Crystal	Space group	Case	observed	Method	Remark	Result
NbSiC2	P3m1, #156	-	-	PBE	-	formation enthalpy 0.04 eV atom⁻¹
PtO2	-	sheet	-	PBEsol	without LO-TO splitting	maximum zone-center phonon frequency (no LO-TO splitting) 580 cm^-1
B1 scandium(III) nitride	-	uniaxially strained by -3.6% along [110], zero transverse strain	-	AM05	-	DOS within ~0.2 eV of EF 0.036 states/eV per atom; elastic strain energy 20.99 meV per atom; tension-positive uniaxial stress -17.23 GPa
Ni2GeSi	Pmn21, #31	-	-	PBE	-	unit-cell parameter a 3.394 Å; unit-cell parameter b 5.341 Å; c lattice constant 5.728 Å; mass per unit volume 6.976 g cm⁻³; mean nearest-neighbour distance 2.323 Å; d_min(Ge–first shell) 2.368 Å
CsCaI2Br	Pmmm	-	-	RPBE	-	volume per atom 48.2 A^3/atom
KO3Br	R3m, #160	-3% (0001) biaxial strain	-	GW (G0W0@PBE)	-	calculated minimum direct band gap 6.540 eV
KNaSbNbO6	F-43m, #216	(110) plane strained biaxially by +3%, remaining dimensions unchanged	-	HSE06@PBE	-	calculated electronic band gap 3.37 eV
VN	P63mc	+0.5% biaxial strain in the (0001) plane	unstrained VN (NaCl type, Fm-3m): band gap 0 eV (a metal, no gap)	PBE	-	calculated electronic band gap 0.00 eV